DFT results

Task: estimate the HSE06 ΔSCF result for a C atom (bonded to 1 C at 1.58 Å and 3 Si at 1.91 to 1.93 Å; bonded to the added C; 2.1 Å into the 4H-SiC from the interface) at C on Si's site (charge 0; 0.9 Å into the 4H-SiC from the interface) in a stack of nitrided SiO2 film on a 4H-SiC(11-20) substrate (remark: atoms' shifts narrowly missed their lab check; one small model of the interface).
Answer: core-level C 1s binding-energy shift (relative to the mean line inside the 4H-SiC without the defect) 0.62 eV

Q: What does PBEsol ΔSCF on r2SCAN+rVV10 geometries give for a C atom (in C2H4O; bonded to H, O and C, and to O of the surface) of reacted MeCHO (turned into C2H5O2 (with OH from the slab, on Ti)) on hydroxylated anatase TiO2(001), with 4.7 terminal OH per nm² (coverage 0.78 per nm²) (remark: not checked against measurements; the real surface's full reconstruction is left out; other products may be lower)?
A: The core-level C 1s binding-energy shift (relative to C bonded to H, O and C in gaseous MeCHO) is -0.95 eV.

Q: What does PBEsol ΔSCF on r2SCAN+rVV10 geometries give for a C atom (bonded to 2 H, N and C; one of 8 alike) of intact adsorbed Hf(NEt2)4 on OH-terminated m-HfO2(-111) (terminal OH: 2.3 nm⁻², bridging OH: 2.3 nm⁻²) (coverage 0.57 × 10¹⁴ cm⁻²) (remark: not checked against measurements; at best metastable, as a reacted form is lower)?
A: The core-level C 1s binding-energy shift (relative to C bonded to 2 H, N and C in gaseous Hf(NEt2)4, a mean over 8 such atoms) is -0.48 eV.

Task: estimate the PBEsol ΔSCF on r2SCAN+rVV10 geometries result for a C atom (bonded to 3 H and N; C-N 1.46 Å) of intact adsorbed ZrCp(NMe2)3 on amorphous InGaZnO4 with 6.9 OH per nm² (coverage 0.86 per nm²) (remark: not checked against measurements; one small patch, and a learned potential made the glass; the surface is metastable, as it has a lower form; at best metastable, as a reacted form is lower).
Answer: core-level C 1s binding-energy shift (relative to C bonded to 3 H and N in gaseous ZrCp(NMe2)3) -1.35 eV

Task: estimate the HSE06 ΔSCF on r2SCAN+rVV10 geometries result for a C atom (in C5H5Mg; bonded to H, 2 C and Mg; one of 5 alike) of the adsorbed product of the step O-H* + MgCp2 → O-Mg(C5H5)* + CpH on OH/H-terminated Ge(100)-(2×1) (one of each per dimer, all OH on the same side of the dimer row) (coverage 0.78 × 10¹⁴ cm⁻²) (remark: not checked against measurements; the product may have lower forms).
Answer: core-level C 1s binding-energy shift (relative to C bonded to H, 2 C and Mg in gaseous MgCp2) -1.35 eV

Task: estimate the PBEsol ΔSCF on r2SCAN+rVV10 geometries result for a C atom (bonded to 3 H and Al; C-Al 1.98 Å) of intact adsorbed AlMe2(OiPr) on OH-terminated m-ZrO2(-111) (4.5 bridging OH nm⁻²) (coverage 0.75 × 10¹⁴ cm⁻²) (remark: not checked against measurements; a bond of the surface opens).
Answer: core-level C 1s binding-energy shift (relative to C bonded to 3 H and Al in gaseous AlMe2(OiPr), 1.95 Å from its heavy neighbour) -1.70 eV

Task: estimate the PBEsol ΔSCF on r2SCAN+rVV10 geometries result for a C atom (in C2H6N; bonded to 3 H and N; one of 4 alike) of the adsorbed product of the step Ti(NMe2)3* → Ti(NMe2)2* + NMe2* (earlier: Ti(NMe2)4 dissociates at its bond to NMe2) on bare (111)-oriented iridium surface (coverage 0.98 × 10¹⁴ cm⁻²) (remark: not checked against measurements; the product may have lower forms).
Answer: core-level C 1s binding-energy shift (relative to C bonded to 3 H and N in gaseous Ti(NMe2)4, a mean over 8 such atoms, after adding the adsorbate-free surface's work function) -0.31 eV

Task: estimate the r2SCAN ΔSCF on r2SCAN+rVV10 geometries result for a C atom (bonded to H and 2 C, and to 2 Mo of the surface) of intact adsorbed NiCp2 on bare Mo(110) (coverage 0.89 per nm²) (remark: not checked against measurements; partly dissociated, with a bond stretched by over 18%; at best metastable, as a reacted form is lower).
Answer: core-level C 1s binding-energy shift (relative to C bonded to 4 H in gaseous CH4, after adding the adsorbate-free surface's work function) -2.12 eV, initial-state part of the C 1s shift (relative to C bonded to 4 H in gaseous CH4, after adding the adsorbate-free surface's work function) 2.21 eV and final-state (screening) part of the C 1s shift (relative to C bonded to 4 H in gaseous CH4, after adding the adsorbate-free surface's work function) -4.33 eV